Computed values

Ir8K24O33 in #38; r²SCAN (remark: the crystal is unstable); energy to give off O2: 0.90 eV per molecule
WSi2O6 in #15; r²SCAN+U (remark: the crystal is unstable); energy to give off O2: 5.21 eV per molecule
Sn3MnO8 in #14; r²SCAN+rVV10 (remark: the crystal is unstable); energy to give off O2: 2.32 eV per molecule
IrBa2KO6 in #14; r²SCAN (remark: the crystal is unstable); energy to give off O2: 0.26 eV per molecule
Pa2Cr2O11 in #166; r²SCAN; energy to give off O2: 0.08 eV per molecule; mass that the first step gives off as O2: 2.6 %
Ir2K6O9 in #8; r²SCAN (remark: the crystal is unstable); energy to give off O2: 0.86 eV per molecule
WTi25O53 in #5; r²SCAN+U (remark: the crystal is unstable); energy to give off O2: -11.02 eV per molecule
Ru4HgTl3O14 in #166; r²SCAN; energy to give off O2: 1.47 eV per molecule; mass that the first step gives off as O2: 1.2 %
TiCuLaBaO6 in #123; r²SCAN+U (remark: the crystal is unstable); energy to give off O2: 0.89 eV per molecule
Ag3NaO4 in #223; r²SCAN; energy to give off O2: 0.71 eV per molecule; mass that the first step gives off as O2: 7.8 %